- fluorosilicate glass (SiOF) with 7 atomic percent fluorine (model composition Si36F8O68), reaction Si-F + H2O → Si-OH + HF of one molecule with one Si-F bond, at one 1.58 Å bond picked as typical, with the attacked Si bonded to F at 1.58, O at 1.60, O at 1.62 and O at 1.62 Å, and the leaving F to 1 Si: transition-state theory on r2SCAN+rVV10 (remark: not checked against measurements; the glass is a bond-switching model; no tunnelling or back reaction) log10 prefactor (s⁻¹, incl. ZPE term, 900 °C) 11.4
- clean Au(111), ordered monolayer of the thiol C11H24S (R-SH → RS* + ½ H2, R = undecyl), 4.58 molecules per nm², 1 per cell: r2SCAN+rVV10 on rev-vdW-DF2 geometries (remark: not checked against measurements; without the herringbone reconstruction) bare-surface work function Φ_0 5.25 eV
- Sc2RuIn in P4/mmm: r2SCAN + Boltzmann transport (remark: this method missed its lab check) phonon-limited electrical resistivity along a at 673 K 42.7 μΩ cm, ρ_ph along the c axis at 673 K 21.2 μΩ cm, direction-averaged phonon-limited resistivity at 673 K 31.9 μΩ cm
- 5-layer stack of InSe in AbbA CaaC AbbA CaaC AbbA stacking, sites lettered from the bottom, anions in capitals: DFT (LDA) (remark: not checked against measurements) calculated E_g 0.59 eV
- amorphous In-Zn-O with In:Zn = 1:1, O atom (bonded to 2 In and 2 Zn; 2.74 Å from the defect) at an O vacancy holding one H (charge +1; as H on metal; the missing O was bonded to 1 In and 3 Zn; nearest metals Zn at 1.9 Å, Zn at 2.0 Å, Zn at 2.2 Å, In at 2.4 Å and Zn at 3.0 Å): HSE06 on r2SCAN geometries (remark: such values missed their lab check; a learned potential made the glass; the sign means little, as η is near 1) ¹⁷O quadrupolar coupling constant C_Q -2.59 MHz
- N at the Σ3(110) twist GB in bcc Mo, interstitial, 2.37 solute atoms per nm²: LAK + Landauer transport (remark: the same calculation in r2SCAN missed its lab check on pure metals' clean boundaries; may not be converged) impurity-induced excess boundary resistance (resistance × area) 0.192 fΩ m², specific resistance 0.984 fΩ m², average electron reflection coefficient 52.2 %, Landauer conductance divided by cross-sectional area 0.5311 ×10¹⁵ S/m²
- amorphous Ga2O3, O atom (neighbours Ga at 1.88 Å (which has 3 O), Ga at 1.90 Å (4 O), Ga at 1.92 Å (5 O); 2.95 Å from the defect) at an O vacancy (charge +1; the missing O was bonded to 4 Ga; nearest metals Ga at 1.8 Å, Ga at 2.2 Å, Ga at 2.2 Å, Ga at 2.3 Å and Ga at 3.4 Å): LAK on r2SCAN geometries (remark: a learned potential made the glass; this form is never the stable one in HSE06) atomic s spin population ρ_s in the PAW sphere 0.005 electrons, on-site p spin magnetisation within the PAW radius 0.048 electrons
- amorphous SiO2 with 4.1 OH per nm², reaction O-H* + SiH3(NiPr2) → O-SiH2(NiPr2)* + H2 (first ligand exchange), 1.45 nm² cell: transition-state theory on HSE06-D3(BJ)//r2SCAN+rVV10 with a CCSD(T) cluster correction (remark: r2SCAN+rVV10 missed its lab check on barriers; one patch of a glass that a learned potential made) log10 k for the surface reaction of the adsorbed reactant (k in s⁻¹, 100 °C) -7.5, log10 k for the surface reaction of the adsorbed reactant (k in s⁻¹, 200 °C) -3.2, log10 k for the surface reaction of the adsorbed reactant (k in s⁻¹, 300 °C) -0.4, log10 k for the surface reaction of the adsorbed reactant (k in s⁻¹, 400 °C) 1.6
- Pd impurity at the (10-12) symmetric tilt boundary with [1-210] tilt axis in hexagonal close-packed Ru, one solute atom per 0.69 nm²: DFT-r2SCAN (remark: only its sign was checked against measurements) Rice-Wang ΔW_sep per solute, most favorable free-surface site on either side of the fracture (< 0 embrittling) -0.93 eV, ΔW_sep per unit area with the solute on its preferred fracture surface, at the most stable site -0.22 J/m²
- wurtzite ZnO, Au_Zn center: r2SCAN with HSE06 band edges (remark: this method missed its lab check) highest stable defect charge state 1 e, lowest stable charge state -1 e
- reduced-density amorphous InGaZnO4 (ρ = 4.75 g cm⁻³), Zn atom (bonded to 3 O; 3.40 Å from the defect) at interstitial H (charge -1; as a hydroxyl; nearest metals Zn at 2.4 Å, In at 2.7 Å, Ga at 3.0 Å, Zn at 3.4 Å and Zn at 4.0 Å): DFT-r2SCAN (remark: such values missed their lab check; a learned potential made the glass; metals trap two of the electrons, and in HSE06 such forms are almost never as stable as charge +1; includes a lasting rearrangement of the glass) C_Q(⁶⁷Zn) 46.1 MHz, asymmetry parameter η of the electric field gradient tensor 0.40
- gaseous MoH2Cl2⁺, quartet, rearranged, cation of: dichlorodihydridomolybdenum: ωB97X-D3(BJ) (remark: a ground state's spin is unsure) net Hirshfeld charge on the Mo atom 0.85 e, least positive Hirshfeld partial charge among the hydrogen atoms 0.10 e, maximum Hirshfeld atomic charge q_max(H) 0.11 e, partial charge per Cl atom (Hirshfeld) -0.03 e, Hirshfeld atomic spin population of molybdenum 2.58, lowest Hirshfeld spin population (N_α − N_β) on one H atom 0.04